Calculated properties

orthorhombic NaSi3Ge3 [No. 36] was studied in PBEsol, where its N(E) within ~0.4 eV of E_F equals 0.246 states/eV per atom and its highest Γ-point phonon frequency of the simulation cell equals 430.2 1/cm. A neutral vacancy on the polonium sublattice (VPo) in NiAs-type NiPo (32-site supercell) was studied in r2SCAN-L, where its N(E) within ~0.4 eV of E_F equals 0.700 states/eV per atom. Within r2SCAN+SOC, a neutral N vacancy (site 5 of 6) in HfTa3N6 [P21/m] (40-atom cell) is found to have a N(E) within ~0.4 eV of E_F of 0.207 states/eV per atom. Within HSE06, hexagonal Ga2Zn3Sr [No. 191] is found to have a N(E) within ~0.4 eV of E_F of 0.272 states/eV per atom. Within r2SCAN+SOC, a tantalum atom occupying a scandium lattice site (TaSc) in tetragonal Cu4Ni2Sc [No. 139] (1 out of 4) is found to have a N(E) within ~0.4 eV of E_F of 0.671 states/eV per atom. A neutral vacancy on the platinum sublattice (VPt) (site 1 of 4) in triclinic Pt4SSe5Te2 [No. 1] (24-site supercell) was studied in LDA (VWN), where its N(E) within ~0.4 eV of E_F equals 0.342 states/eV per atom. A cadmium atom occupying a zinc lattice site (CdZn) (site 2 of 3) in monoclinic Zn9Hf2Sc [No. 12] (1 out of 27) was studied in r2SCAN, where its N(E) within ~0.4 eV of E_F equals 0.582 states/eV per atom. Within r2SCAN, a titanium atom occupying a manganese lattice site (TiMn) in tetragonal Ga2Co2Ir2FeMn [No. 115] (1 out of 4) is found to have a N(E) within ~0.4 eV of E_F of 0.345 states/eV per atom, a spin polarization near the Fermi level of 20.99 %, a M_tot per cell of 33.81 μB and a maximum spin magnetic moment on a single atom of 3.529 μB. Within r2SCAN+SOC, a neutral Pt-on-Te antisite in Ti6PtTe2 [P-62m] (27-atom cell) is found to have a N(E) within ~0.4 eV of E_F of 0.878 states/eV per atom. Within PBEsol, orthorhombic CrCeS3 [No. 62] (remark: doubtful) is found to have a N(E) within ~0.4 eV of E_F of 1.509 states/eV per atom and a spin polarization near the Fermi level of -69.52 %. A zinc atom occupying a germanium lattice site (ZnGe) in hexagonal Mn3Ge (1 out of 6) was studied in PBEsol, where its N(E) within ~0.4 eV of E_F equals 1.268 states/eV per atom, its spin polarization near the Fermi level equals 43.37 %, its M_tot per cell equals 23.34 μB and its maximum spin magnetic moment on a single atom equals 1.476 μB. A neutral Pt-on-Ge antisite (site 1 of 3) in Sr2PtZn3Ge4 [P-4m2] (30-atom cell) was studied in r2SCAN, where its N(E) within ~0.4 eV of E_F equals 0.356 states/eV per atom. orthorhombic W2TiZrSi8 [No. 21] was studied in WC, where its N(E) within ~0.4 eV of E_F equals 0.318 states/eV per atom. Within PBEsol, Sr substituting for La (next to 8 Ge and 4 Pt) in La2PtGe3 [Pmm2] (1 in 8) is found to have a N(E) within ~0.4 eV of E_F of 0.462 states/eV per atom. Within HSEsol, TiCuAl2 [Cm] is found to have a N(E) within ~0.4 eV of E_F of 0.478 states/eV per atom. C substituting for N (site 2 of 3) in Hf3Zr2TiN6 [P-3m1] (1 in 24) was studied in HSE06, where its N(E) within ~0.4 eV of E_F equals 0.271 states/eV per atom.